Simulation summary

[HSE06 ΔSCF on r²SCAN+rVV10 geometries] (2×1)-reconstructed Si(100) surface with each dimer atom capped by one H, surface Si atom (bonded to H and 2 Si, and to C of the adsorbate; 0.1 Å above the adsorbate-free surface's top heavy atom; one of 2 alike) beside reacted 3-hexyne (inserted into a surface Si-Si bond), adsorbate coverage of 0.85 per nm² (remark: other products may be lower): core-level Si 2p3/2 binding energy (from the vacuum level of the adsorbate-free surface, calibrated to one measured line) = 104.28 eV, core-level Si 2p3/2 binding-energy shift (relative to the substrate's own line) = 0.37 eV
[r²SCAN ΔSCF on r²SCAN+rVV10 geometries] pristine NiSi(010) in the Pnma setting with b as the smallest lattice parameter, surface Si atom (bonded to 4 Ni and Si, and to Cl of the adsorbate; level with the adsorbate-free surface's top heavy atom; one of 2 alike) beside reacted Si2Cl6 (split into Cl4Si2 (on Ni and Si) and 2 × Cl (on Si)), adsorbate coverage of 0.89 per nm² (remark: its lab check passed, but had no case like this; the thin slab distorts; the surface is metastable, as it has a lower form; other products may be lower): core-level Si 2p3/2 binding energy (from the Fermi level, calibrated to one measured line) = 99.80 eV, core-level Si 2p3/2 binding-energy shift (relative to the substrate's own line) = 0.23 eV, initial-state part of the Si 2p3/2 shift (relative to the substrate's own line) = 0.27 eV, final-state (screening) part of the Si 2p3/2 shift (relative to the substrate's own line) = -0.04 eV
[r²SCAN ΔSCF on r²SCAN+rVV10 geometries] amorphous SiO2 surface at a coverage of 4.1 Si-CH3 groups per nm², surface Si atom (bonded to 2 O and C, and to Cl of the adsorbate; 1.9 Å below the adsorbate-free surface's top heavy atom) beside reacted ZrCl4 (split into Cl3Zr (on O) and Cl (on Si)), adsorbate coverage of 0.69 per nm² (remark: its lab check passed, but had no case like this; one small patch, and a learned potential made the glass; other products may be lower): core-level Si 2p3/2 binding energy (from the vacuum level of the adsorbate-free surface, calibrated to one measured line) = 107.59 eV, core-level Si 2p3/2 binding-energy shift (relative to the substrate's own line) = -0.50 eV, initial-state part of the Si 2p3/2 shift (relative to the substrate's own line) = -0.22 eV, final-state (screening) part of the Si 2p3/2 shift (relative to the substrate's own line) = -0.28 eV
[r²SCAN ΔSCF on r²SCAN+rVV10 geometries] bare CoSi2(111) slab whose topmost trilayer is Si–Co–Si, surface Si atom (bonded to 3 Co and 2 Si, and to N of the adsorbate; 0.1 Å above the adsorbate-free surface's top heavy atom) beside reacted SiH3(NMe2) (split into C2H8NSi (on Co and Si) and H (on Co and Si)), adsorbate coverage of 0.91 per nm² (remark: its lab check passed, but had no case like this; other products may be lower): core-level Si 2p3/2 binding energy (from the Fermi level, calibrated to one measured line) = 99.54 eV, core-level Si 2p3/2 binding-energy shift (relative to the substrate's own line) = 0.15 eV, initial-state part of the Si 2p3/2 shift (relative to the substrate's own line) = 0.15 eV, final-state (screening) part of the Si 2p3/2 shift (relative to the substrate's own line) = 0.00 eV
[PBEsol ΔSCF on r²SCAN+rVV10 geometries] amorphous Si3N4 with 4.3 NH2 and 4.3 NH per nm², Si atom (bonded to H and 3 Cl, and to N of the surface) of intact adsorbed SiHCl3, coverage 0.86 per nm² (remark: its lab check passed, but had no case like this; one small patch, and a learned potential made the glass; the surface is metastable, as it has a lower form): core-level Si 2p3/2 binding energy (from the vacuum level of the adsorbate-free surface, calibrated to one measured line) = 106.65 eV, core-level Si 2p3/2 binding-energy shift (relative to the substrate's own line) = 1.54 eV